Computed values

clean Ru(0001) surface, reaction C9H22NO3Si* → C9H21NO3Si + H* at a full inhibitor layer of (3-aminopropyl)triethoxysilane (bound by APTES → SiC9H22NO3* + ½ H2; 1.3 per nm²), surface cell area 1.57 nm² by transition-state theory on optB88-vdW//r2SCAN+rVV10 (remark: r2SCAN+rVV10 missed its lab check on layers' densities and losses) → Arrhenius activation energy of the forward reaction (250 °C) 0.48 eV, log10 of the rate constant of the forward reaction in s⁻¹ (250 °C) 8.8, log10 of the reverse rate constant in s⁻¹ (250 °C) 5.9, Arrhenius activation energy of desorption of the gaseous product (250 °C) 3.16 eV, log10 of the rate constant of desorption of the gaseous product in s⁻¹ (250 °C) -7.7
bare W(110), reaction C8H20NSi* → CH2* + C7H18NSi* at a full inhibitor layer of (tert-butyl)(dimethylamino)dimethylsilane (bound by SiMe2(tBu)(NMe2) → SiC8H20N* + ½ H2; 2.0 per nm²), 1.48 nm² cell by transition-state theory on r2SCAN+rVV10 (remark: this method missed its lab check on layers' densities and losses; with estimated vibrations) → Arrhenius activation energy of the forward reaction (250 °C) 0.35 eV, log10 of the prefactor of the forward reaction in s⁻¹ (250 °C) 13.1, log10 of the rate constant of the forward reaction in s⁻¹ (250 °C) 9.7, log10 of the forward rate per site in s⁻¹, ignoring the reverse reaction (250 °C) 9.7